ZrSnSe$_{4}$ in Cmc2$_{1}$, no. 36 / GW (G₀W₀@r2SCAN) / calculated band gap 1.11 eV
lanthanum orthotantalate (LaTaO$_{4}$) in I4$_{1}$/a, no. 88 / HSE06 hybrid DFT / calculated band gap 6.35 eV
Ba$_{2}$Ca$_{2}$SbBiS in I4mm, no. 107, (100) facet, 5.2 Å film / rev-vdW-DF2 / calculated band gap 0.99 eV
Ca$_{5}$Ag in P4/mmm, no. 123, (110) facet, 8.0 Å film / HSE06 hybrid DFT / calculated band gap 0.00 eV
TaPd$_{2}$ in Immm, no. 71, (100) facet, 4.3 Å film / r2SCAN meta-GGA / calculated band gap 0.00 eV
Ra$_{2}$SrPo$_{3}$ in P-3m1, no. 164, (10-10) facet, 13.1 Å film / HISS (remark: doubtful: the cell's symmetry or starting geometry may have kept it from a lower structure) / calculated band gap 1.28 eV
PbSn$_{2}$Te$_{3}$ in Immm, no. 71, (100) facet, 9.0 Å film / DFT (PBEsol) / calculated band gap 0.50 eV
ZrV4Ru5 in P4/mmm, (110) surface, 8.4 Å film / r2SCAN meta-GGA / calculated band gap 0.00 eV